Relaxed structures from a DFT study of interstitial Cu at the In core of the perfect 60° dislocation in InP (F-43m)

They can include metastable forms and reference structures, such as a clean host or a free molecule. Learned potentials proposed many of the starting structures, and made any amorphous part.

The defect in the dipole's cell (CuIn288P288, charge -1), relaxed in r2SCAN:
577
Lattice="19.6787 -20.5315 -0.9592 23.5939 20.5315 0.4259 0 0 16.707" pbc="T T T"
P 25.807 -0.439 -0.323
In 19.049 -2.962 -0.054
P 23.936 -3.828 -0.048
In 26.349 -2.963 -0.044
P 21.71 -7.241 0.135
P 29.085 -7.174 0.148
In 24.116 -6.389 0.102
P 16.707 -3.87 0.051
P 31.564 -3.552 0.092
P 21.513 -17.519 0.216
In 23.969 -16.644 0.212
P 24.132 -14.077 0.233
In 26.578 -13.242 0.239
P 26.638 -10.656 0.203
In 21.772 -9.802 0.21
In 29.073 -9.785 0.227
In 16.902 -6.409 0.218
In 31.511 -6.201 0.199
P 11.415 -0.621 0.249
In 16.785 -16.673 0.272
P 16.94 -14.118 0.345
In 19.334 -13.231 0.271
P 19.374 -10.674 0.271
In 14.616 -9.841 0.407
P 14.547 -7.311 0.419
In 34.185 -2.871 0.396
P 12.239 -10.707 0.546
In 12.059 -3.074 0.464
P 42.163 -0.462 0.57
P 34.927 -0.376 0.597
In 37.426 0.45 0.58
In 9.821 -6.606 0.653
P 7.405 -7.317 0.778
P 9.799 -4.117 0.811
P 37.978 2.966 0.771
In 5.349 -2.923 0.941
In 33.45 4.052 0.94
In 35.848 7.306 0.896
P 33.436 6.566 1.018
In 1.33 0.478 1.105
In 31.009 10.698 1.121
P 6.028 -0.436 1.151
In 8.561 0.395 1.174
P 9.205 2.91 1.204
P 31.09 3.203 1.173
In 28.652 7.368 1.194
P 28.611 9.893 1.226
In 11.788 3.62 1.29
P 11.766 6.268 1.267
P 26.306 6.431 1.332
In 14.181 7.225 1.334
P 14.2 9.841 1.269
In 16.639 10.681 1.333
In 23.88 10.704 1.326
P 16.722 13.262 1.325
In 26.341 14.157 1.312
In 26.452 3.882 1.407
P 19.11 6.403 1.4
In 21.517 7.262 1.392
P 21.48 9.825 1.358
P 23.943 13.262 1.358
In 19.167 14.104 1.371
P 19.398 16.664 1.43
P 26.537 16.709 1.404
In 21.855 17.554 1.44
P 14.92 -0.543 1.481
P 16.854 2.969 1.46
P 24.105 2.972 1.499
In 19.263 3.837 1.494
In 17.261 0.417 1.648
P 22.17 -0.448 1.737
In 24.541 0.439 1.72
P 29.333 -0.399 1.766
In 22.664 -2.974 2.014
P 20.28 -3.836 2.054
P 27.68 -3.784 2.082
In 15.498 -2.994 2.121
In 30.125 -2.872 2.128
In 31.437 0.871 2.096
P 25.371 -7.228 2.203
In 20.484 -6.387 2.217
In 27.794 -6.36 2.219
P 17.929 -17.554 2.349
In 20.347 -16.647 2.309
In 22.934 -13.219 2.322
P 22.986 -10.653 2.3
P 30.27 -10.709 2.33
In 25.408 -9.802 2.283
P 18.106 -7.264 2.306
P 32.721 -7.145 2.314
P 20.517 -14.088 2.354
In 15.796 -13.228 2.445
In 18.183 -9.812 2.364
In 35.197 -6.383 2.447
P 15.802 -10.688 2.484
In 13.358 -6.471 2.521
P 13.219 -3.95 2.53
P 35.392 -3.809 2.478
In 37.906 -2.983 2.562
P 38.598 -0.482 2.629
In 41.037 0.445 2.65
In 11.044 -9.902 2.651
P 11.011 -7.393 2.723
In 34.12 0.677 2.8
In 6.279 -6.433 2.887
In 8.769 -3.165 2.928
In 36.934 3.925 2.88
P 6.367 -3.897 3.01
P 34.542 3.172 3.032
P 37.005 6.455 2.973
In 32.251 7.383 3.117
P 2.435 -0.415 3.203
In 4.905 0.475 3.236
P 32.214 9.898 3.19
P 9.518 -0.722 3.292
P 5.47 3.006 3.26
In 7.981 3.809 3.288
In 29.918 4.089 3.262
P 8.097 6.395 3.293
P 29.853 6.593 3.278
In 10.562 7.202 3.343
In 27.444 10.726 3.336
In 12.997 10.764 3.342
In 13.553 0.269 3.444
P 13.132 2.853 3.401
P 15.444 6.384 3.439
In 25.115 7.288 3.424
P 17.853 9.825 3.432
P 25.063 9.839 3.408
In 20.275 10.681 3.445
P 27.477 13.267 3.389
P 27.652 3.014 3.496
In 15.548 3.796 3.515
P 22.733 6.405 3.483
In 17.868 7.248 3.478
P 20.354 13.247 3.462
In 22.771 14.127 3.454
P 22.999 16.684 3.527
In 25.421 17.602 3.502
P 20.517 2.979 3.602
In 22.901 3.848 3.578
P 18.546 -0.443 3.778
In 20.923 0.436 3.793
In 28.074 0.492 3.834
P 25.749 -0.46 3.855
P 23.931 -3.834 4.128
In 19.05 -2.961 4.122
In 26.345 -2.974 4.138
P 16.709 -3.869 4.228
P 21.708 -7.243 4.312
P 29.085 -7.171 4.326
In 24.114 -6.393 4.28
P 31.573 -3.546 4.284
P 21.503 -17.522 4.396
In 23.962 -16.646 4.39
P 24.13 -14.078 4.41
In 19.339 -13.228 4.449
In 26.576 -13.243 4.416
P 19.374 -10.672 4.448
P 26.637 -10.656 4.38
In 21.773 -9.803 4.388
In 29.072 -9.784 4.405
In 16.904 -6.407 4.395
In 31.512 -6.201 4.383
P 11.415 -0.623 4.423
In 16.806 -16.666 4.452
P 16.946 -14.113 4.523
In 14.618 -9.838 4.585
P 14.548 -7.308 4.596
In 12.058 -3.076 4.64
In 34.21 -2.921 4.568
P 12.24 -10.701 4.723
P 35.186 -0.495 4.746
In 9.82 -6.61 4.83
P 42.108 -0.443 4.769
In 37.601 0.439 4.755
P 7.405 -7.326 4.956
P 9.798 -4.12 4.987
P 38.008 2.972 4.951
In 5.35 -2.922 5.117
In 33.408 4.096 5.129
In 35.852 7.313 5.077
P 33.434 6.6 5.196
P 6.035 -0.436 5.326
In 8.567 0.397 5.35
In 1.295 0.477 5.292
In 31.011 10.686 5.299
P 9.207 2.912 5.381
P 31.049 3.253 5.352
P 11.768 6.27 5.445
In 28.667 7.339 5.406
P 14.2 9.845 5.448
P 28.617 9.871 5.415
In 31.603 0.76 5.471
In 11.79 3.622 5.467
P 26.309 6.429 5.511
In 14.182 7.228 5.511
P 21.479 9.823 5.532
In 16.637 10.693 5.514
In 23.878 10.703 5.5
P 16.712 13.279 5.513
P 23.945 13.26 5.532
In 26.339 14.163 5.485
P 16.85 2.967 5.635
In 26.471 3.882 5.584
P 19.109 6.4 5.574
In 21.514 7.261 5.565
In 19.16 14.112 5.552
P 19.388 16.677 5.617
P 26.538 16.712 5.578
In 21.847 17.565 5.621
P 14.918 -0.546 5.656
P 24.118 2.974 5.679
In 19.259 3.834 5.668
In 17.259 0.415 5.821
P 22.166 -0.448 5.92
In 24.535 0.441 5.918
P 29.362 -0.349 5.963
P 20.28 -3.837 6.231
In 22.663 -2.976 6.192
P 27.679 -3.778 6.261
In 15.496 -2.996 6.297
In 30.113 -2.831 6.304
P 25.372 -7.227 6.38
In 20.483 -6.389 6.395
In 27.794 -6.354 6.398
P 17.922 -17.558 6.538
In 20.342 -16.649 6.492
P 20.515 -14.09 6.533
In 22.932 -13.219 6.5
P 22.986 -10.653 6.477
P 30.271 -10.705 6.508
In 18.18 -9.815 6.542
In 25.408 -9.801 6.461
P 18.105 -7.267 6.484
P 32.718 -7.136 6.5
In 15.79 -13.234 6.623
In 35.191 -6.362 6.644
P 15.799 -10.693 6.662
In 13.355 -6.474 6.698
P 13.217 -3.953 6.707
P 35.372 -3.782 6.7
In 37.89 -2.969 6.747
In 11.041 -9.908 6.83
In 34.158 0.662 6.756
P 11.009 -7.398 6.9
P 38.532 -0.461 6.918
In 40.992 0.445 6.881
In 6.28 -6.432 7.061
In 8.769 -3.165 7.104
In 36.919 3.911 7.053
P 36.999 6.442 7.148
P 6.368 -3.896 7.186
P 34.522 3.149 7.176
In 32.242 7.373 7.31
P 2.443 -0.417 7.368
In 4.911 0.475 7.407
P 5.471 3.006 7.435
P 32.211 9.888 7.373
P 9.52 -0.722 7.469
In 7.982 3.81 7.464
In 29.959 3.991 7.534
P 8.098 6.397 7.469
P 29.867 6.52 7.483
In 10.563 7.205 7.52
In 27.438 10.739 7.503
In 12.997 10.77 7.522
In 13.554 0.269 7.62
P 13.132 2.853 7.578
P 15.445 6.383 7.616
In 25.107 7.289 7.598
P 17.855 9.823 7.606
P 25.06 9.841 7.582
In 20.276 10.678 7.62
P 20.357 13.244 7.634
P 27.474 13.277 7.562
In 22.773 14.125 7.626
P 27.645 3.021 7.693
In 15.549 3.795 7.692
In 22.892 3.851 7.747
P 22.727 6.406 7.657
In 17.869 7.246 7.653
P 23.002 16.682 7.697
In 25.424 17.6 7.678
P 20.51 2.978 7.775
P 25.773 -0.453 8.041
P 18.535 -0.448 7.953
In 20.908 0.434 7.968
In 28.101 0.514 8.055
P 23.932 -3.832 8.306
In 19.047 -2.966 8.299
In 26.344 -2.97 8.318
P 16.706 -3.874 8.404
P 21.708 -7.244 8.489
P 29.083 -7.168 8.505
In 24.115 -6.392 8.457
P 31.551 -3.525 8.465
P 21.511 -17.52 8.572
In 16.778 -16.675 8.632
In 23.967 -16.644 8.566
P 24.132 -14.077 8.587
In 19.332 -13.233 8.626
In 26.578 -13.241 8.593
P 19.372 -10.676 8.625
P 26.638 -10.654 8.557
In 21.771 -9.804 8.564
In 29.072 -9.78 8.583
In 16.899 -6.413 8.572
In 31.504 -6.182 8.564
P 11.416 -0.622 8.601
In 31.608 0.36 8.564
P 16.937 -14.119 8.702
In 14.609 -9.849 8.762
P 14.544 -7.317 8.773
In 12.058 -3.075 8.817
In 34.168 -2.817 8.766
P 12.232 -10.722 8.9
P 42.155 -0.462 8.934
In 9.821 -6.608 9.006
P 34.803 -0.297 9.048
In 37.349 0.455 9
P 7.405 -7.321 9.131
P 37.971 2.963 9.136
P 9.798 -4.118 9.164
In 5.35 -2.922 9.294
In 33.419 4.018 9.329
In 35.837 7.288 9.256
P 33.425 6.535 9.367
P 6.032 -0.435 9.502
In 8.565 0.396 9.526
In 1.324 0.477 9.462
In 31.01 10.694 9.474
P 9.206 2.911 9.557
P 31.135 2.976 9.558
In 11.789 3.621 9.644
P 11.767 6.269 9.621
In 28.651 7.371 9.551
P 14.201 9.843 9.623
P 28.61 9.894 9.58
P 26.3 6.439 9.685
In 14.182 7.226 9.687
In 21.515 7.261 9.744
P 21.48 9.824 9.709
In 16.639 10.686 9.688
In 23.878 10.704 9.677
P 16.722 13.268 9.684
P 23.943 13.262 9.709
In 19.167 14.106 9.725
In 26.339 14.16 9.665
P 14.918 -0.545 9.834
P 16.852 2.967 9.812
In 19.26 3.835 9.845
In 26.434 3.892 9.757
P 19.109 6.401 9.752
P 19.396 16.666 9.783
P 26.538 16.711 9.756
In 21.853 17.554 9.795
P 24.092 2.972 9.852
In 17.26 0.415 10
P 22.149 -0.454 10.09
In 24.512 0.438 10.082
P 29.451 -0.291 10.192
P 20.277 -3.84 10.408
P 27.684 -3.766 10.44
In 22.66 -2.979 10.369
In 15.496 -2.996 10.474
In 30.114 -2.799 10.507
In 25.409 -9.798 10.638
P 25.375 -7.223 10.558
In 20.481 -6.391 10.571
In 27.797 -6.344 10.576
P 17.924 -17.557 10.706
In 20.342 -16.649 10.664
P 20.516 -14.09 10.708
In 22.933 -13.218 10.676
P 22.987 -10.652 10.654
P 30.272 -10.705 10.683
In 18.179 -9.816 10.717
P 18.103 -7.268 10.66
P 32.723 -7.138 10.667
In 15.786 -13.233 10.801
P 15.798 -10.693 10.838
In 35.196 -6.361 10.801
P 35.387 -3.786 10.831
In 13.355 -6.475 10.874
P 13.217 -3.953 10.883
In 37.902 -2.978 10.915
In 11.04 -9.908 11.003
P 38.577 -0.478 11.007
In 41.016 0.443 11.011
Cu 31.142 1.064 11.031
P 11.009 -7.398 11.075
In 6.28 -6.433 11.239
In 36.912 3.911 11.244
In 8.769 -3.165 11.281
In 33.717 0.711 11.313
P 36.996 6.444 11.331
P 6.368 -3.897 11.363
P 34.529 3.146 11.4
In 32.246 7.367 11.468
P 32.211 9.885 11.541
P 9.52 -0.722 11.646
P 2.443 -0.416 11.552
In 4.912 0.475 11.588
P 5.472 3.006 11.613
In 7.983 3.811 11.641
In 29.924 4.033 11.573
P 8.099 6.397 11.646
P 29.856 6.552 11.609
In 10.564 7.205 11.696
In 27.442 10.731 11.687
In 12.998 10.771 11.695
P 27.476 13.271 11.741
In 13.554 0.268 11.797
P 13.132 2.852 11.755
P 27.63 3.025 11.844
P 15.445 6.383 11.792
P 22.729 6.406 11.836
In 17.869 7.246 11.83
In 25.109 7.293 11.776
P 17.855 9.823 11.783
P 25.06 9.844 11.761
In 20.276 10.679 11.798
P 20.356 13.244 11.813
In 22.773 14.124 11.806
In 15.549 3.795 11.869
In 22.891 3.85 11.931
P 23.002 16.681 11.878
In 25.423 17.601 11.855
P 20.51 2.978 11.955
P 18.54 -0.445 12.133
P 25.725 -0.462 12.204
In 20.916 0.435 12.15
In 28.042 0.506 12.18
P 23.928 -3.835 12.483
In 19.049 -2.963 12.476
In 26.341 -2.971 12.491
In 24.112 -6.393 12.633
P 16.707 -3.87 12.581
P 31.591 -3.537 12.629
P 21.506 -17.522 12.747
In 23.964 -16.645 12.742
P 26.639 -10.654 12.733
In 21.771 -9.804 12.741
P 21.706 -7.245 12.665
P 29.091 -7.166 12.679
In 16.903 -6.408 12.748
In 31.517 -6.184 12.732
In 16.792 -16.672 12.807
P 24.131 -14.077 12.763
In 19.334 -13.231 12.802
In 26.578 -13.241 12.769
P 19.372 -10.675 12.801
In 29.074 -9.778 12.757
P 11.416 -0.623 12.777
P 16.941 -14.117 12.876
In 14.617 -9.838 12.939
P 14.547 -7.308 12.95
In 34.234 -2.85 12.924
In 12.057 -3.077 12.993
P 12.239 -10.7 13.077
P 35.085 -0.407 13.144
P 42.125 -0.449 13.108
In 37.504 0.437 13.108
In 9.82 -6.61 13.182
P 7.405 -7.328 13.307
P 9.798 -4.12 13.341
P 37.997 2.962 13.309
In 35.848 7.315 13.433
In 5.351 -2.922 13.47
In 33.428 4.101 13.488
In 1.306 0.476 13.64
P 33.43 6.604 13.554
In 31.012 10.685 13.648
P 6.038 -0.437 13.678
In 8.57 0.397 13.703
In 31.553 0.751 13.748
P 9.209 2.912 13.734
P 31.063 3.253 13.666
In 28.67 7.337 13.731
In 11.791 3.622 13.82
P 11.768 6.27 13.797
P 14.202 9.843 13.798
P 28.617 9.869 13.757
In 26.339 14.163 13.839
In 26.45 3.895 13.923
P 19.109 6.4 13.928
P 26.306 6.44 13.862
In 14.183 7.227 13.864
In 21.514 7.261 13.92
P 21.479 9.823 13.886
In 16.638 10.692 13.863
In 23.878 10.703 13.856
P 16.717 13.276 13.856
P 23.945 13.26 13.886
In 19.164 14.109 13.902
P 26.539 16.712 13.932
P 14.918 -0.545 14.011
P 16.851 2.967 13.99
P 24.106 2.973 14.031
In 19.259 3.834 14.024
P 19.393 16.671 13.963
In 21.849 17.561 13.971
In 17.259 0.415 14.177
P 22.162 -0.448 14.277
P 29.351 -0.381 14.25
In 24.532 0.439 14.277
In 22.662 -2.975 14.546
P 20.279 -3.837 14.585
P 27.679 -3.785 14.612
In 30.117 -2.844 14.638
P 25.371 -7.23 14.733
In 20.483 -6.389 14.748
In 27.793 -6.358 14.749
In 15.497 -2.995 14.651
In 20.345 -16.649 14.842
P 22.986 -10.654 14.83
In 25.407 -9.802 14.814
P 18.105 -7.267 14.837
P 32.724 -7.144 14.843
P 17.927 -17.559 14.886
P 20.516 -14.09 14.884
In 22.932 -13.22 14.852
P 30.272 -10.707 14.858
In 18.18 -9.815 14.894
In 15.788 -13.235 14.975
P 15.799 -10.693 15.014
In 35.196 -6.37 14.985
P 35.387 -3.796 15.031
In 13.356 -6.472 15.052
P 13.217 -3.951 15.061
In 37.899 -2.976 15.096
In 11.041 -9.903 15.183
P 38.566 -0.473 15.216
In 41.012 0.442 15.213
In 33.91 0.633 15.203
P 11.009 -7.394 15.254
In 6.28 -6.433 15.413
In 36.897 3.905 15.401
P 6.368 -3.896 15.54
In 8.77 -3.165 15.458
P 34.516 3.117 15.534
P 36.998 6.439 15.501
P 2.447 -0.419 15.719
In 32.242 7.381 15.663
P 32.21 9.896 15.727
P 9.519 -0.721 15.825
In 4.914 0.475 15.759
P 5.473 3.006 15.787
In 7.983 3.81 15.817
In 29.919 4.014 15.788
P 8.098 6.396 15.822
P 29.861 6.541 15.818
P 13.132 2.853 15.933
In 10.563 7.204 15.872
P 25.062 9.842 15.938
In 27.442 10.734 15.852
In 12.998 10.766 15.871
P 27.475 13.273 15.914
In 13.554 0.269 15.975
P 27.631 3.022 16.025
In 15.549 3.795 16.047
P 15.445 6.383 15.97
P 22.729 6.408 16.013
In 17.869 7.246 16.007
In 25.111 7.291 15.954
P 17.855 9.822 15.957
In 20.277 10.677 15.975
P 20.357 13.243 15.987
In 22.774 14.124 15.981
In 25.425 17.599 16.032
P 20.513 2.98 16.132
In 22.896 3.852 16.105
P 23.003 16.681 16.05
P 18.538 -0.445 16.309
In 20.913 0.436 16.327
In 28.152 0.524 16.309
